Computed values

| Compound | Case | Theory | Remark | Mixing energy relative to isostructural Sc4SeTe5 and Sc4SeS5 sheets [meV per atom] |
|---|---|---|---|---|
| Sc4SeTe4S | two-dimensional structure | MACE-MPA-0 (machine-learned potential) | doubtful: the cell and its end members may not have kept one structure | 14.21 |